## In3Te in No. 123, (110)-oriented surface, slab thickness = 13.9 Å
SevenNet-l3i5 (machine-learned potential) results
γ_surf: 0.18 J/m²

## MnPd4Al5 in No. 123, (110)-oriented surface, slab thickness = 8.5 Å
PBEsol results
γ_surf: 1.48 J/m²

## In2Al3Sb5 in Imm2, (100) surface, 8.9 Å film
PBEsol results
γ_surf: 0.54 J/m²

## MgMnF4 in No. 15, (001)-oriented surface, slab thickness = 7.3 Å
HSE06 results
γ_surf: 0.52 J/m²

## TiRh8 in No. 139, (110)-oriented surface, slab thickness = 11.4 Å
r²SCAN+SOC results
remark: doubtful: it includes the strain energy of another functional's geometry
γ_surf: 2.41 J/m²

## ScZrP2 in No. 166, (11-20)-oriented surface, slab thickness = 3.7 Å
r²SCAN+SOC results
remark: doubtful: it includes the strain energy of another functional's geometry
γ_surf: 1.48 J/m²

## BaSrNCl in R3m, (11-20) surface, 7.9 Å film
optB88-vdW results
remark: doubtful: it includes the strain energy of another functional's geometry
γ_surf: 0.71 J/m²

## A-type Y2O3, (10-11)-oriented surface, slab thickness = 11.1 Å
PBEsol results
γ_surf: 1.97 J/m²
observed: Y2O3 (cubic, Ia-3): mean surface energy = 1.66 J/m² (surface enthalpy)

## HfNiGe2 in No. 129, (100)-oriented surface, slab thickness = 9.5 Å
HISS+SOC results
remark: doubtful: it includes the strain energy of another functional's geometry
γ_surf: 1.88 J/m²

## ordered InP0.6As0.4 in No. 5, (100)-oriented surface, slab thickness = 18.8 Å
SevenNet-l3i5+D3(BJ) (machine-learned potential) results
γ_surf: 0.89 J/m²

## Ta2Al3 in No. 43, (100)-oriented surface, slab thickness = 4.6 Å
HSE06 results
remark: doubtful: it includes the strain energy of another functional's geometry
γ_surf: 1.81 J/m²

## Pd3Au3Ga2 in No. 189, (10-10)-oriented surface, slab thickness = 18.3 Å
PET-MAD-S 1.6 (machine-learned potential) results
γ_surf: 1.25 J/m²

## BaAu2AgGa in No. 119, (100)-oriented surface, slab thickness = 6.7 Å
HSE06 results
remark: doubtful: it includes the strain energy of another functional's geometry
γ_surf: 0.65 J/m²

## NiAu5In4 in No. 12, (010)-oriented surface, slab thickness = 8.0 Å
r²SCAN results
γ_surf: 0.76 J/m²

## Ag2GeSTe2 in No. 36, (100)-oriented surface, slab thickness = 13.0 Å
r²SCAN results
γ_surf: 0.11 J/m²

## CaLaCuTe3 in No. 11, (010)-oriented surface, slab thickness = 8.6 Å
PBEsol results
γ_surf: 0.59 J/m²